First-principles data

With r2SCAN+rVV10, we obtain for adsorbed MoCl5 on a bare monoclinic HfO2 (001) surface (coverage 0.95 per nm², intact) (remark: the surface is metastable, as it has a lower form) a deformation energy of the surface of 2.33 eV, a deformation energy of the adsorbate of 1.49 eV, an interaction energy of the deformed adsorbate and surface of -7.66 eV, a nonlocal dispersion term of the adsorption energy of -0.79 eV, a zero-point energy change on adsorption of 0.04 eV and a highest harmonic wavenumber of the adsorbate of 406 cm-1.

With r2SCAN+rVV10, we obtain for InMe3 adsorbed on bare GaP(110) (coverage 0.80 per nm², intact) (remark: partly dissociated, with a bond stretched by over 18%; at best metastable, as a reacted form is lower in r2SCAN+rVV10) a deformation energy of the surface of 0.70 eV, a deformation energy of the adsorbate of 2.53 eV, an interaction energy of the deformed adsorbate and surface of -4.86 eV and a nonlocal dispersion term of the adsorption energy of -0.38 eV.

With r2SCAN+rVV10, we obtain for W(CO)6 on the fluorinated rutile TiO2(110) surface carrying 5.2 terminal and 5.2 bridging F atoms per nm² (coverage 0.87 per nm², intact) (remark: the gap nearly closes, so it's sensitive to the cell and method; the surface is metastable, as it has a lower form) a deformation energy of the surface of 0.01 eV, a deformation energy of the adsorbate of 0.01 eV, an interaction energy of the deformed adsorbate and surface of -0.52 eV and a nonlocal dispersion term of the adsorption energy of -0.35 eV.

Calculations on SiH3(NiPr2) on unpassivated, bare Al(111) (coverage 0.91 per nm², intact) with r2SCAN+rVV10 yield a deformation energy of the surface of 0.00 eV, a deformation energy of the adsorbate of 0.06 eV, an interaction energy of the deformed adsorbate and surface of -0.58 eV and a nonlocal dispersion term of the adsorption energy of -0.37 eV.

Calculations on InMe3 adsorbed on α-cristobalite SiO2(101) with 4.9 Si-H per nm² (coverage 0.61 per nm², intact) with r2SCAN+rVV10 yield a deformation energy of the surface of 0.03 eV, a deformation energy of the adsorbate of 0.03 eV, an interaction energy of the deformed adsorbate and surface of -0.62 eV and a nonlocal dispersion term of the adsorption energy of -0.31 eV.

Calculations on HNMe2 adsorbed on bare α-Al2O3(1-102) (coverage 0.82 per nm², intact) with r2SCAN+rVV10 yield a deformation energy of the surface of 0.36 eV, a deformation energy of the adsorbate of 0.05 eV, an interaction energy of the deformed adsorbate and surface of -2.43 eV and a nonlocal dispersion term of the adsorption energy of -0.31 eV.

Calculations on InMe3 adsorbed on fluorinated bixbyite Y2O3(111), with 9.3 F per nm² (coverage 0.52 per nm², intact) with r2SCAN+rVV10 (remark: one of several forms of this termination) yield a deformation energy of the surface of 0.18 eV, a deformation energy of the adsorbate of 0.21 eV, an interaction energy of the deformed adsorbate and surface of -1.80 eV and a nonlocal dispersion term of the adsorption energy of -0.39 eV.

Calculations on dicobalt hexacarbonyl tert-butylacetylene adsorbed on Ge(100)-(2×1), with one Cl on each dimer atom (coverage 0.78 per nm², intact) with r2SCAN+rVV10 yield a deformation energy of the surface of 0.01 eV, a deformation energy of the adsorbate of 0.02 eV, an interaction energy of the deformed adsorbate and surface of -0.65 eV and a nonlocal dispersion term of the adsorption energy of -0.50 eV.